the gas-phase reaction Mo(MeCp)(CO)2(NO) + Si(NH2)4 → Mo(NHSi(NH2)3)(CO)2(NO) + MeCpH, second reactant: a molecular model of an amino group; surface modeled: silicon nitride; MeCpH: 1-methylcyclopentadiene by ωB97X-D3(BJ) (remark: the new group bends back onto the metal, which a surface may not allow) -> Mo-N distance (new bond in the first product) 2.05 Å, Mo-N Mayer bond order (new bond in the first product) 0.69, Hirshfeld charge on the Mo in the first product 0.44 e